Q: What does revPBE0 give for Mo2SSeTe2 in R3m (biaxially strained by -1.2% in the (0001) plane)?
A: The theoretical lowest direct bandgap is 2.250 eV.

Task: estimate the WC+SOC result for TlI in Fm-3m (on the lattice of TlAt).
Answer: theoretical lowest direct bandgap 1.929 eV
Experimentally, unstrained TlI (Cmcm) has a band gap of 2.79 eV.

Q: What does DFT (LDA) give for ScGaAl2N4 in Pmm2 (+2% biaxial strain in the (001) plane)?
A: The theoretical lowest direct bandgap is 2.664 eV.

Q: What does DFT-HSE06 give for MgCdSnS3 in P3m1 (biaxially strained by -0.5% in the (11-20) plane)?
A: The theoretical lowest direct bandgap is 1.733 eV, the strain energy is 0.406 meV per atom and the mean biaxial stress (tension positive) is -0.626 GPa.